Relaxed structures from a DFT study of interstitial In near the interface of amorphous SiO2 on amorphous InGaZnO4 (model 2)

They can include metastable forms and reference structures, such as a clean host or a free molecule. Learned potentials proposed many of the starting structures, and made any amorphous part.

A periodic cell (Ga20In21O150Si35Zn20, charge +1), relaxed in HSE06:
246
Lattice="11 0 0 0 11 0 0 0 26.7144" pbc="T T T"
O 4.739 3.211 -0.002
In 8.388 5.772 0.097
In 0.001 9.074 0.055
O 3.526 9.086 0.089
Zn 9.024 1.195 0.215
O 6.971 1.48 0.168
Zn 10.741 3.546 0.622
O 7.222 3.974 0.581
O 6.712 6.922 0.728
Zn 5.885 0.149 0.897
O 6.809 9.484 0.906
O 9.751 10.586 0.98
Ga 2.561 10.544 1.071
Zn 2.703 7.593 1.201
O 9.776 7.878 1.315
Zn 2.366 2.589 1.739
O 3.994 6.284 1.707
O 4.247 0.04 1.769
O 9.541 2.433 1.773
O 1.485 9.197 1.793
O 1.023 4.093 2.039
O 1.651 0.87 2.131
O 9.095 5.373 2.079
In 8.516 9.276 2.246
Zn 10.745 6.599 2.334
Zn 10.58 0.771 2.423
In 7.943 3.479 2.605
In 5.768 6.68 2.585
O 1.527 6.861 2.944
O 3.505 3.353 3.037
In 2.878 5.29 3.181
O 6.654 2.076 3.408
O 7.498 7.689 3.435
Ga 4.612 10.296 3.445
O 8.969 10.847 3.539
Ga 1.681 8.616 3.607
O 6.809 5.123 3.662
O 3.582 8.788 3.698
In 0.119 3.624 3.836
Ga 8.533 6.041 3.814
O 6.405 10.247 3.77
Zn 4.86 2.442 4.024
Zn 1.965 0.808 4.182
O 0.222 1.651 4.243
Ga 7.414 0.718 4.42
O 9.203 4.1 4.39
O 4.502 6.295 4.408
O 10.103 6.785 4.406
O 3.906 0.655 4.466
O 0.98 10.018 4.604
Zn 10.12 0.125 5.134
O 1.587 4.673 5.086
Zn 6.944 8.738 5.096
Ga 5.795 5.211 5.346
Ga 3.777 7.763 5.415
O 4.632 3.704 5.617
O 1.847 7.801 5.551
O 8.664 1.387 5.662
O 5.062 9.07 5.95
Ga 2.834 3.633 6.071
In 0.263 6.391 6.094
O 6.744 6.816 6.146
O 8.352 9.598 6.128
O 6.195 1.019 6.275
O 2.478 1.819 6.277
In 9.057 3.31 6.409
O 7.078 4.3 6.436
Ga 1.162 9.471 6.444
In 4.331 0.137 6.491
O 0.031 10.94 6.893
O 4.077 6.707 6.981
O 9.607 5.359 7.064
O 10.969 2.991 7.243
Zn 7.889 0.443 7.289
Ga 0.957 1.445 7.301
Zn 6.188 2.751 7.293
Ga 7.829 5.872 7.321
O 2.741 9.941 7.265
Zn 5.622 7.831 7.457
O 10.937 8.338 7.484
Ga 9.138 8.892 7.582
O 2.78 4.141 7.864
O 8.06 2.361 8.136
O 1.198 6.191 8.132
Ga 3.082 6.018 8.299
Zn 0.708 4.309 8.389
O 8.378 7.449 8.462
O 4.464 0.663 8.612
O 8.434 10.168 8.787
Zn 3.367 2.504 8.867
O 1.693 1.424 8.995
O 7.21 5.354 9.039
O 5.494 8.788 9.046
O 5.407 3.09 9.064
In 3.614 9.765 9.149
Ga 0.707 7.773 9.261
O 2.651 7.824 9.57
O 4.247 5.787 9.738
Ga 8.595 2.742 9.83
Ga 5.721 4.699 9.893
Ga 8.771 6.126 9.863
Zn 9.891 10.593 10.047
O 9.947 1.529 10.053
O 0.468 9.459 10.133
In 7.176 8.964 10.2
O 1.062 3.864 10.306
Ga 0.671 2.004 10.378
O 9.275 4.383 10.433
O 10.527 6.842 10.415
In 5.243 1.36 10.474
O 3.616 2.668 10.924
Ga 3.728 7.105 11.045
O 7.36 2.086 11.115
O 3.51 10.638 11.054
O 8.028 7.17 11.23
O 6.136 10.593 11.286
Ga 2.565 3.993 11.542
Zn 10.843 4.966 11.492
O 8.786 9.737 11.539
O 6.059 4.779 11.729
O 5.354 7.798 11.77
In 1.603 10.109 11.764
O 0.767 1.017 11.901
O 2.846 5.766 12.017
O 2.805 8.391 12.348
In 7.681 0.37 12.407
In 9.739 7.927 12.35
Zn 7.001 3.332 12.644
In 4.588 9.603 12.566
In 6.791 6.469 12.754
O 1.322 3.669 12.868
O 10.954 6.159 13.056
Zn 1.733 7.029 13.17
O 0.27 9.047 13.326
O 6.201 1.756 13.489
In 4.367 4.458 13.71
In 0.927 1.774 13.809
O 8.062 4.519 13.76
O 8.263 7.523 13.925
O 2.014 10.861 13.904
O 8.578 0.318 14.155
O 10.223 3.028 14.247
O 5.293 10.465 14.223
O 5.486 6.27 14.363
In 0.692 4.745 14.584
Si 0.923 9.884 14.581
Si 5.459 0.977 14.719
Si 8.964 3.796 14.878
O 4.021 1.696 15.042
O 1.902 6.395 15.163
O 10.891 10.982 15.219
O 1.75 3.011 15.365
Si 9.28 10.755 15.445
Si 8.077 7.944 15.488
O 3.884 8.062 15.464
Si 5.264 7.237 15.645
O 6.508 8.257 15.748
O 1.424 8.909 15.742
O 9.058 9.187 15.741
O 8.028 2.957 15.86
O 9.873 4.866 15.882
Si 3.17 2.627 16.042
Si 2.416 7.676 16.048
O 6.283 1.062 16.129
O 4.028 3.995 16.295
O 8.42 6.813 16.587
O 8.835 0.578 16.746
Si 7.643 1.659 16.752
O 5.11 6.306 16.951
Si 9.336 5.677 17.244
O 2.84 1.888 17.407
Si 4.719 4.847 17.495
O 2.524 7.507 17.634
O 6.035 4.131 18
O 10.505 6.311 18.144
O 8.561 4.637 18.167
O 7.564 2.144 18.285
O 0.597 0.824 18.379
Si 1.894 1.783 18.692
Si 7.387 3.682 18.729
O 3.665 4.891 18.691
O 1.364 3.217 19.213
Si 2.563 7.938 19.198
O 9.832 9.782 19.283
O 2.978 9.475 19.429
Si 10.792 0.074 19.579
Si 10.838 6.6 19.729
O 2.872 1.103 19.783
O 1.109 7.575 19.777
O 3.617 7.078 20.047
Si 3.782 5.488 20.195
O 7.34 3.812 20.317
O 9.873 1.158 20.369
O 0.108 5.17 20.449
O 9.675 7.451 20.474
Si 2.558 10.667 20.451
Si 1.233 4.006 20.629
Si 9.271 9.013 20.638
O 0.962 10.576 20.593
O 5.226 5.272 20.805
O 2.616 4.754 21.025
O 7.686 9.074 20.993
Si 6.432 4.466 21.481
Si 9.371 0.618 21.82
O 0.952 2.881 21.752
O 9.821 10.012 21.847
O 7.755 0.564 21.924
O 3.225 10.643 21.891
Si 7.226 10.041 22.243
O 5.784 3.261 22.32
O 7.283 5.508 22.329
O 5.637 9.913 22.305
O 10.033 1.544 22.954
Si 4.383 10.642 22.994
Si 0.454 2.298 23.171
O 9.601 5.03 23.416
O 8.798 7.436 23.38
O 4.873 1.096 23.488
Si 8.244 5.918 23.553
Si 5.269 2.636 23.686
O 7.832 9.759 23.725
O 1.383 1.265 24.025
O 3.914 3.371 24.229
O 0.464 3.522 24.203
O 0.936 6.033 24.288
O 3.823 9.858 24.274
Si 8.868 8.697 24.392
Si 10.768 4.928 24.501
O 6.43 2.869 24.8
O 3.246 7.32 24.806
O 10.304 9.2 24.841
O 7.551 5.67 24.956
Si 4.002 8.661 25.329
Si 2.054 6.393 25.397
O 5.593 8.376 25.439
Si 1.2 1.306 25.651
Si 3.443 3.552 25.755
O 8.171 8.211 25.799
O 2.73 4.981 25.95
O 10.23 4.935 26.05
O 10.785 1.874 26.182
O 2.367 2.39 26.278
O 1.529 10.847 26.251
Si 6.347 2.94 26.418
Si 6.744 8.266 26.537
O 1.316 7.19 26.588

A periodic cell (Ga20In21O150Si35Zn20, net moment 1 μB), relaxed in HSE06:
246
Lattice="11 0 0 0 11 0 0 0 26.7144" pbc="T T T"
In 8.4 5.79 0.11
In 0 9.069 0.053
O 3.519 9.081 0.084
Zn 9.024 1.188 0.212
O 6.971 1.481 0.152
Zn 10.735 3.542 0.626
O 7.222 3.981 0.571
O 6.708 6.931 0.718
Zn 5.895 0.167 0.926
O 6.814 9.497 0.896
O 9.753 10.578 0.972
Ga 2.557 10.544 1.071
Zn 2.695 7.589 1.206
O 9.761 7.86 1.29
O 3.993 6.282 1.697
O 4.244 0.037 1.764
O 9.525 2.424 1.752
Zn 2.356 2.586 1.754
O 1.474 9.196 1.784
O 1.014 4.082 2.037
O 1.647 0.866 2.125
O 9.094 5.365 2.077
In 8.514 9.272 2.248
Zn 10.734 6.604 2.345
Zn 10.571 0.773 2.428
In 7.939 3.475 2.603
In 5.763 6.682 2.582
O 1.528 6.864 2.924
O 3.533 3.364 3
In 2.881 5.291 3.184
O 6.648 2.063 3.386
O 7.498 7.685 3.424
Ga 4.609 10.293 3.444
O 8.964 10.85 3.529
Ga 1.679 8.616 3.607
O 6.8 5.12 3.654
O 3.58 8.785 3.679
Ga 8.527 6.032 3.818
O 6.405 10.244 3.752
In 0.121 3.635 3.853
Zn 4.857 2.442 4.018
Zn 1.958 0.815 4.199
O 0.209 1.653 4.224
Ga 7.402 0.718 4.427
O 9.191 4.103 4.381
O 4.498 6.298 4.402
O 10.101 6.786 4.389
O 3.906 0.656 4.458
O 0.973 10.023 4.595
Zn 10.11 0.122 5.133
O 1.601 4.681 5.069
Zn 6.944 8.736 5.091
Ga 5.788 5.213 5.345
Ga 3.775 7.764 5.412
O 1.85 7.806 5.533
O 4.628 3.701 5.605
O 8.666 1.397 5.654
O 5.061 9.072 5.935
Ga 2.832 3.635 6.069
In 0.255 6.402 6.095
O 6.739 6.823 6.134
O 8.362 9.603 6.103
O 2.458 1.821 6.244
O 6.203 1.02 6.253
In 9.052 3.321 6.41
O 7.067 4.306 6.437
Ga 1.161 9.479 6.439
In 4.335 0.137 6.488
O 0.03 10.949 6.889
O 4.08 6.707 6.979
O 9.594 5.368 7.054
O 10.973 3.007 7.224
Zn 7.895 0.461 7.29
Ga 0.954 1.456 7.298
Zn 6.185 2.752 7.295
Ga 7.818 5.883 7.319
O 2.74 9.941 7.255
Zn 5.619 7.84 7.457
O 10.938 8.34 7.466
Ga 9.142 8.903 7.565
O 2.781 4.144 7.86
O 8.059 2.372 8.134
O 1.197 6.196 8.127
Ga 3.082 6.025 8.303
Zn 0.706 4.316 8.387
O 8.376 7.466 8.452
O 4.465 0.672 8.599
O 8.447 10.186 8.767
Zn 3.385 2.516 8.868
O 1.703 1.446 8.985
O 7.192 5.385 9.039
O 5.491 8.803 9.043
O 5.418 3.091 9.07
In 3.605 9.775 9.15
Ga 0.712 7.782 9.255
O 2.657 7.816 9.566
Ga 8.603 2.751 9.83
O 4.232 5.773 9.753
Ga 5.72 4.701 9.902
Ga 8.76 6.148 9.858
O 9.965 1.544 10.021
Zn 9.915 10.605 10.023
O 0.501 9.48 10.106
In 7.19 8.987 10.182
O 1.054 3.883 10.314
Ga 0.684 2.014 10.375
O 9.265 4.403 10.421
O 10.526 6.86 10.412
In 5.238 1.35 10.485
O 3.614 2.688 10.924
Ga 3.722 7.112 11.048
O 7.394 2.093 11.135
O 3.521 10.664 11.059
O 8.026 7.19 11.235
O 6.163 10.589 11.305
Ga 2.565 4.021 11.527
Zn 10.833 5.008 11.463
O 8.831 9.759 11.528
O 6.069 4.783 11.74
O 5.342 7.79 11.78
In 1.608 10.119 11.766
O 0.765 1.022 11.897
O 2.843 5.784 12.036
In 7.729 0.379 12.406
In 9.735 7.944 12.356
O 2.803 8.414 12.35
In 4.609 9.612 12.557
Zn 7.006 3.33 12.654
In 6.782 6.489 12.753
O 1.369 3.667 12.887
O 10.953 6.154 13.057
Zn 1.72 7.061 13.172
O 0.285 9.034 13.351
O 6.22 1.744 13.507
In 4.38 4.466 13.7
In 0.955 1.791 13.802
O 8.056 4.492 13.804
O 8.263 7.514 13.948
O 1.978 10.893 13.942
O 8.44 0.125 14.232
O 10.225 2.994 14.22
O 5.229 10.466 14.255
O 5.493 6.287 14.383
In 0.702 4.756 14.568
Si 0.899 9.896 14.606
Si 5.447 0.976 14.723
Si 8.982 3.753 14.887
O 4.013 1.723 15.027
O 1.894 6.422 15.168
O 10.828 10.95 15.241
O 1.741 3.035 15.396
Si 8.077 7.892 15.52
O 3.887 8.082 15.486
Si 9.237 10.662 15.503
Si 5.263 7.251 15.661
O 6.519 8.254 15.789
O 1.431 8.938 15.772
O 9.094 9.09 15.848
O 8.081 2.894 15.886
O 9.901 4.82 15.892
Si 3.171 2.643 16.041
Si 2.415 7.694 16.053
O 6.245 1.073 16.15
O 4.043 3.996 16.316
O 8.374 6.712 16.589
O 8.78 0.497 16.798
Si 7.625 1.617 16.771
O 5.089 6.325 16.971
Si 9.346 5.625 17.245
O 2.852 1.882 17.403
Si 4.736 4.854 17.502
O 2.517 7.503 17.641
O 6.081 4.175 17.986
O 10.497 6.312 18.137
O 8.623 4.568 18.194
O 7.529 2.119 18.302
O 0.602 0.822 18.375
Si 1.902 1.782 18.682
Si 7.399 3.664 18.732
O 3.696 4.868 18.713
O 1.371 3.216 19.207
Si 2.557 7.933 19.201
O 9.841 9.777 19.28
O 2.976 9.469 19.439
Si 10.795 0.073 19.573
Si 10.833 6.596 19.721
O 2.875 1.101 19.779
O 1.103 7.574 19.782
O 3.609 7.072 20.052
Si 3.785 5.484 20.207
O 7.33 3.809 20.319
O 9.871 1.155 20.359
O 0.107 5.166 20.44
O 9.67 7.446 20.47
Si 2.559 10.669 20.452
Si 1.232 4.002 20.623
Si 9.271 9.01 20.632
O 0.963 10.582 20.594
O 5.223 5.286 20.84
O 2.612 4.75 21.029
O 7.685 9.075 20.983
Si 6.431 4.461 21.489
O 0.947 2.873 21.741
Si 9.37 0.617 21.81
O 9.819 10.012 21.84
O 7.753 0.565 21.909
O 3.228 10.653 21.89
Si 7.225 10.042 22.233
O 5.781 3.248 22.313
O 7.289 5.493 22.339
O 5.636 9.913 22.297
O 10.028 1.545 22.944
Si 4.384 10.64 22.996
Si 0.453 2.295 23.165
O 9.613 5.039 23.41
O 8.791 7.442 23.368
O 4.881 1.089 23.495
Si 8.253 5.919 23.556
Si 5.27 2.633 23.687
O 7.836 9.766 23.713
O 1.38 1.26 24.014
O 3.913 3.366 24.221
O 0.467 3.521 24.189
O 0.946 6.029 24.278
O 3.817 9.85 24.265
Si 8.867 8.701 24.384
Si 10.776 4.928 24.499
O 6.435 2.878 24.791
O 3.255 7.315 24.796
O 10.307 9.196 24.831
O 7.569 5.675 24.962
Si 4.001 8.659 25.328
Si 2.06 6.391 25.391
O 5.594 8.385 25.43
Si 1.2 1.303 25.644
Si 3.443 3.546 25.75
O 8.165 8.222 25.786
O 2.735 4.979 25.94
O 10.237 4.932 26.044
O 10.783 1.872 26.165
O 1.533 10.844 26.241
O 2.366 2.387 26.263
Si 6.352 2.945 26.412
Si 6.743 8.277 26.534
O 1.319 7.192 26.574
O 4.742 3.207 26.699

A periodic cell (Ga40In41O300Si70Zn40, charge +3), relaxed in HSE06:
491
Lattice="11 11 0 -11 11 0 0 0 26.7144" pbc="T T T"
In -2.652 5.694 0.045
In -2.706 16.66 0.046
O 1.31 17.98 0.043
In 0.011 9.017 0.056
O -7.486 9.095 0.14
O 3.552 9.059 0.112
O -4.077 12.383 0.148
O 6.967 12.405 0.12
In -0.028 20.121 0.063
Zn -2.04 12.094 0.209
Zn 8.996 12.169 0.201
O -3.784 3.902 0.539
Zn -0.295 3.516 0.624
Zn -0.349 14.419 0.575
O -3.794 14.881 0.56
O -4.276 6.859 0.745
O 6.723 6.882 0.712
O -4.189 9.423 0.92
O 6.834 9.439 0.908
Zn -5.152 11.069 0.946
Zn 5.881 11.087 0.895
O -1.249 10.525 0.979
O 9.726 10.575 0.981
Ga -8.479 10.547 1.123
Ga 2.56 10.526 1.071
Zn 2.717 7.574 1.219
O -1.198 7.831 1.335
Zn 2.743 18.633 1.268
O -1.141 18.851 1.315
Zn 2.323 2.586 1.736
O 4.009 6.265 1.731
O -1.533 13.357 1.748
Zn 2.317 13.62 1.672
Zn 0.006 17.324 1.685
O 3.997 17.294 1.747
O -1.494 2.402 1.772
O 1.493 9.179 1.806
O -6.794 11.032 1.821
O 4.242 11.023 1.775
O 1.464 20.167 1.816
O 0.921 15.133 1.937
O 0.974 4.088 2.042
O -1.884 16.352 2.032
O -1.946 5.331 2.072
O 1.636 11.882 2.094
In -2.465 9.211 2.249
In 8.56 9.208 2.241
O -9.401 11.869 2.166
Zn -0.241 6.508 2.305
Zn -0.469 0.769 2.447
Zn -0.438 11.74 2.398
In -3.088 3.454 2.591
In -5.218 6.658 2.61
In 5.786 6.664 2.585
In -3.062 14.47 2.626
O 1.526 6.828 2.951
O -7.529 14.334 3.033
O 3.414 14.362 3.017
O 1.416 17.777 2.986
In 2.895 5.281 3.216
In 2.893 16.325 3.25
O 7.498 7.68 3.406
O -4.373 13.059 3.411
O 6.607 13.053 3.383
O -3.501 7.652 3.471
Ga -6.464 10.258 3.492
Ga 4.576 10.275 3.452
O -2.061 10.792 3.534
O 8.951 10.819 3.515
Ga 1.662 8.589 3.617
O -4.154 16.122 3.643
Ga 1.555 19.538 3.639
O -4.209 5.086 3.682
O -7.52 8.768 3.737
O 3.558 8.767 3.733
Ga -2.357 17.086 3.742
Ga -2.466 5.997 3.819
O -4.661 10.208 3.77
O 6.363 10.218 3.786
In 0.157 14.632 3.796
In 0.113 3.618 3.853
Zn -6.182 13.403 4.016
Zn 4.797 13.434 3.983
Zn -9.094 11.788 4.226
Zn 1.936 11.804 4.153
O 0.201 12.655 4.203
O 0.178 1.648 4.301
O -1.818 4.061 4.401
O 4.49 6.272 4.441
O -0.889 6.702 4.426
Ga -3.618 11.667 4.38
Ga 7.395 11.682 4.355
O -1.746 15.101 4.373
O 4.485 17.294 4.436
O -7.159 11.632 4.512
O 3.864 11.646 4.461
O 0.948 10.009 4.596
O 0.887 20.987 4.638
O -1.081 17.906 4.716
O 1.569 4.651 5.127
Zn -4.104 8.706 5.11
Zn 6.899 8.686 5.083
Zn -0.876 11.123 5.113
O 1.568 15.653 5.119
Zn 10.087 11.072 5.152
Ga -5.193 16.156 5.302
Ga 5.771 16.166 5.358
Ga -7.278 7.746 5.451
Ga 3.745 7.733 5.46
O 1.812 7.79 5.553
O -2.367 12.332 5.617
O 8.615 12.335 5.631
O -6.386 14.671 5.604
O 4.595 14.686 5.571
O 1.796 18.776 5.563
O -5.961 9.029 5.966
O 5.045 9.027 5.984
Ga 2.818 3.618 6.135
In 0.288 6.354 6.11
O -2.695 9.55 6.146
O 8.332 9.563 6.066
Ga 2.818 14.625 6.137
In 0.273 17.329 6.108
O -4.33 6.717 6.192
O 6.675 6.748 6.174
O -4.83 11.958 6.274
O 6.149 11.987 6.3
O 2.45 12.81 6.308
In -1.952 14.233 6.346
In -1.974 3.24 6.38
Ga 1.122 9.481 6.441
O -8.598 12.812 6.352
O -3.906 15.226 6.388
O -3.94 4.22 6.468
In -6.695 11.089 6.519
In 4.28 11.118 6.486
Ga 1.117 20.462 6.471
O 0.026 10.971 6.893
O 3.979 17.704 7.026
O -0.005 21.949 6.98
O -1.414 5.322 7.14
O 3.96 6.718 7.069
Zn 7.834 11.364 7.228
Zn -4.831 13.698 7.241
O -1.428 16.273 7.19
O -8.288 9.878 7.271
O 2.71 9.903 7.271
Zn -3.126 11.36 7.253
Zn 6.179 13.677 7.325
O -0.091 13.974 7.317
Ga -3.229 16.783 7.303
Ga 0.886 1.499 7.386
O -0.148 3.005 7.413
Ga -3.244 5.771 7.378
Ga 0.947 12.468 7.361
Zn -5.437 7.775 7.488
Zn 5.568 7.756 7.49
O -0.094 8.338 7.475
O -0.072 19.31 7.513
Ga -1.881 19.806 7.48
Ga -1.923 8.806 7.591
O 2.822 4.085 7.91
O 2.884 15.108 7.908
O -2.928 13.261 8.096
O 8.088 13.266 8.143
O 1.127 6.135 8.213
O 1.106 17.073 8.19
Ga 3.002 5.899 8.36
O -2.776 7.375 8.398
Ga 3.034 16.936 8.355
O -2.666 18.43 8.428
Zn -0.003 15.469 8.506
Zn 0.003 4.548 8.581
O -6.64 11.635 8.608
O 4.417 11.626 8.601
O 8.486 10.14 8.69
O -2.581 10.095 8.804
Zn -7.72 13.446 8.877
Zn 3.374 13.493 8.893
O -5.547 14.054 9.002
O -3.877 16.347 9.04
O 5.513 8.745 9.073
O -5.572 8.751 9.077
In 3.625 9.703 9.138
O -9.473 12.441 9.127
O 1.676 12.467 9.061
O 5.47 14.005 9.113
O -3.723 5.16 9.168
Ga 0.723 7.859 9.246
In -7.465 9.702 9.171
Ga 0.743 18.724 9.247
Zn 10.121 10.53 9.649
O 2.654 18.665 9.565
O 2.628 7.837 9.659
Ga -2.404 2.814 9.777
Ga -2.201 6.181 9.832
Ga -2.419 13.665 9.779
O 4.286 16.738 9.778
Ga -2.307 17.136 9.796
O 4.133 5.737 9.854
Ga -5.365 15.643 9.893
Zn -1.114 10.552 10.027
Ga 5.708 15.599 10.001
O 0.685 20.497 9.998
In 7.25 8.939 10.133
O 0.575 9.6 10.113
O -1.549 15.381 10.066
O -1.411 4.391 10.154
O -0.618 7.116 10.242
O -1.062 12.5 10.186
O -1.189 1.428 10.338
In -3.902 8.954 10.254
In -5.706 12.347 10.389
O -0.495 17.873 10.431
In 5.259 12.268 10.453
Ga 0.659 12.994 10.452
Ga 0.604 2.015 10.57
O 1.042 14.84 10.658
O -7.281 13.659 10.831
O 1.062 3.781 10.917
O 3.733 13.691 10.951
O -7.49 10.602 11.05
O 3.67 10.641 11.054
O -3.639 13.123 11.092
Ga 3.835 18.069 11.074
O -3.039 7.14 11.178
Ga 3.703 7.117 11.165
O 6.424 10.668 11.207
O 7.41 13.285 11.177
O -3.009 18.102 11.208
O 9.035 9.601 11.3
O -4.87 10.624 11.291
O -2.239 9.754 11.533
Zn -0.257 16.044 11.454
Ga 2.624 14.947 11.576
Ga 2.781 3.94 11.654
O -5.026 15.726 11.72
O -5.59 7.843 11.835
O 5.379 7.826 11.85
In -9.382 10.126 11.768
In 1.714 10.158 11.765
In 8.3 11.462 11.851
O 5.898 15.759 11.898
Zn -0.326 4.703 11.992
O 0.979 12.135 12.011
O 0.814 1.058 12.1
In -1.266 7.985 12.235
O -8.156 8.297 12.244
O 3.161 16.644 12.211
O 2.981 5.732 12.261
In -1.239 18.871 12.298
O 2.858 8.412 12.406
In -3.32 11.399 12.412
In -6.464 9.639 12.631
In 4.734 9.674 12.585
Zn -4.115 14.329 12.666
Zn 7.124 14.388 12.735
In -4.282 17.372 12.732
O -0.128 6.369 12.843
In -4.167 6.476 12.781
O 0.129 17.016 13.048
Zn 1.543 7.137 13.223
Zn 1.794 18.039 13.176
O 0.341 9.102 13.308
O 0.343 19.928 13.271
O 2.666 3.417 13.417
O 2.373 14.595 13.423
O -2.76 4.748 13.538
O -4.797 12.764 13.499
O -0.555 3.415 13.639
O -2.854 15.531 13.586
In 4.391 15.469 13.649
O -2.755 7.627 13.83
O -8.746 10.596 13.816
O 8.61 11.556 13.808
O 5.581 13.747 13.784
O -2.687 18.354 13.816
In 1.089 2.029 13.883
O 2.202 10.814 13.894
O 5.411 11.041 13.882
In 1.191 12.759 13.945
O -2.148 11.644 13.988
O -0.548 14.239 14.008
O -5.53 10.44 14.216
In 3.453 5.078 14.289
O -5.573 6.135 14.376
O 5.291 6.188 14.359
Si 1.043 9.899 14.543
Si 1.01 20.849 14.489
Si -1.706 4.067 14.606
Si 5.317 12.393 14.704
Si -1.895 14.868 14.699
In 0.853 15.737 14.685
Si -5.437 11.95 14.757
O 10.949 11.025 14.908
O 2.215 6.539 15.1
Si 9.315 10.885 15.062
O 0.055 11.056 15.146
O -6.855 12.59 15.213
O 3.792 12.651 15.247
O 1.967 17.427 15.168
O 9.046 9.311 15.265
Si -1.584 10.935 15.284
Si -2.803 18.967 15.314
O -2.618 2.971 15.386
O -7.084 8.071 15.428
Si -2.879 8.07 15.381
O -2.021 9.415 15.495
Si -5.733 7.197 15.625
Si 5.314 7.227 15.635
O 6.614 8.158 15.589
O 4.076 8.263 15.569
O 1.658 2.475 15.735
O -4.477 8.183 15.667
O 1.498 8.952 15.743
O 1.531 13.948 15.719
O -2.811 13.988 15.666
O 1.394 19.92 15.745
O -1.07 4.983 15.793
O -1.092 15.921 15.807
O 6.345 12.436 15.955
Si 2.444 18.731 16.046
Si 2.581 7.808 16.056
O -4.495 12.042 16.086
O 3.922 15.098 16.141
O 3.878 4.022 16.179
Si -7.822 13.443 16.162
Si 3.05 13.688 16.22
O 8.844 11.604 16.41
Si 7.837 12.86 16.427
O -2.329 7.083 16.504
O -2.282 18.055 16.521
O -1.927 11.718 16.638
Si -3.161 12.743 16.645
O 5.147 6.247 16.906
O -5.867 6.301 16.953
Si -1.59 5.792 17.107
Si -1.622 16.748 17.169
Si 4.66 4.8 17.438
Si 4.689 15.834 17.425
O 2.628 7.578 17.63
O 2.581 18.553 17.62
O -7.806 12.982 17.689
O 2.987 13.082 17.674
O 5.955 14.98 17.843
O -5.081 14.946 17.878
O -2.634 4.945 17.987
O 7.885 13.362 17.954
O -2.665 15.864 17.983
O -0.44 6.271 18.131
O -3.229 13.265 18.16
O -0.439 17.184 18.163
O 0.764 0.832 18.404
O 0.676 11.84 18.432
Si -3.593 3.783 18.534
Si -3.654 14.745 18.607
O 3.65 15.878 18.634
O 3.651 4.935 18.655
Si -8.959 12.802 18.804
Si 1.916 12.836 18.845
Si 2.601 7.977 19.201
Si 2.604 18.948 19.195
O -1.123 20.828 19.225
O 1.436 3.219 19.273
O -1.154 9.801 19.272
O 1.3 14.248 19.307
O -7.982 9.479 19.45
O 2.993 9.521 19.438
Si -0.182 11.075 19.596
Si 10.87 11.093 19.554
Si -0.13 6.598 19.698
O 1.147 7.576 19.742
Si -0.135 17.599 19.728
O 1.144 18.565 19.742
O 3.662 7.115 20.041
O -8.09 12.098 19.974
O 2.851 12.142 19.961
O 3.658 18.061 20.013
O -3.667 3.783 20.134
Si 3.805 16.469 20.149
Si 3.798 5.522 20.171
O -3.688 14.837 20.196
O -1.058 1.176 20.341
O -1.288 7.458 20.444
O -1.103 12.159 20.384
O -1.309 18.486 20.399
O 0.138 5.186 20.461
Si -8.426 10.621 20.521
Si 2.554 10.653 20.518
Si -1.714 9.009 20.62
O -10.023 10.525 20.601
O 0.958 10.542 20.628
O 0.116 16.224 20.551
Si -1.703 20.05 20.57
Si 1.269 4.037 20.66
Si 1.23 15.054 20.71
O 5.261 16.229 20.72
O 5.248 5.28 20.756
O 7.712 9.097 20.931
O 2.651 4.802 21.032
O -3.301 9.057 20.98
O 2.651 15.768 21.021
Si 6.482 15.412 21.364
Si -4.548 15.463 21.418
O 0.994 2.925 21.799
O -1.181 10.002 21.844
O 9.837 10.021 21.802
Si -1.629 11.606 21.823
Si 9.406 11.63 21.78
O 0.959 13.937 21.837
O 3.225 10.53 21.946
O -3.245 11.539 21.93
O 7.788 11.568 21.892
O -7.803 10.483 21.972
O -3.638 5.427 22.221
Si -3.76 10.007 22.242
Si 7.268 10.037 22.209
O 5.841 14.228 22.246
O -3.649 16.484 22.241
O -5.348 9.868 22.325
O 5.68 9.882 22.299
O -5.183 14.276 22.296
O -0.947 1.551 22.929
Si -6.601 10.596 23.017
Si 4.425 10.598 23
O -0.985 12.542 22.962
Si 0.47 2.298 23.185
Si 0.434 13.286 23.21
O -1.37 4.994 23.407
O -2.218 7.388 23.354
O -6.138 12.089 23.403
O 4.905 12.075 23.416
O -1.384 15.996 23.428
O -2.175 18.404 23.357
Si -2.747 5.856 23.496
Si -2.744 16.891 23.508
Si -5.726 13.619 23.643
Si 5.309 13.611 23.615
O -3.156 9.717 23.727
O 7.884 9.74 23.687
O -9.623 12.239 24.036
O 1.366 12.222 24.017
O -7.082 14.34 24.211
O 3.945 14.326 24.175
O 0.476 3.495 24.252
O 0.945 6.013 24.302
O 3.893 9.867 24.322
O 0.44 14.477 24.286
Si -2.138 8.633 24.385
O -7.116 9.87 24.354
O 0.929 16.997 24.369
Si -2.106 19.665 24.37
Si -0.222 4.908 24.511
Si -0.245 15.896 24.537
O 6.456 13.825 24.749
O 3.248 7.319 24.808
O -0.702 9.122 24.848
O -4.576 13.803 24.781
O -0.662 20.152 24.831
O -3.472 5.6 24.885
O -3.489 16.634 24.884
O 3.163 18.339 24.899
Si 4.025 8.641 25.347
Si 2.071 6.372 25.402
O 5.611 8.329 25.442
Si -7.011 8.65 25.385
O -5.438 8.289 25.488
Si 2.059 17.309 25.48
Si 1.19 12.237 25.641
Si 1.184 1.289 25.657
Si 3.442 3.517 25.737
Si 3.466 14.467 25.703
O -2.845 8.134 25.789
O -2.811 19.181 25.776
O 2.757 4.96 25.941
O 2.792 15.908 25.936
O -0.782 4.919 26.054
O -0.809 15.909 26.081
O -0.235 1.844 26.191
O 1.537 10.782 26.237
O -0.237 12.771 26.18
O 2.36 13.337 26.242
O 2.349 2.374 26.281
O -9.49 10.831 26.279
Si -4.677 13.849 26.399
Si 6.355 13.864 26.366
Si 6.771 8.233 26.528
O 1.336 7.154 26.607
Si -4.257 8.203 26.553
O -6.274 14.149 26.697
O 4.748 14.107 26.667
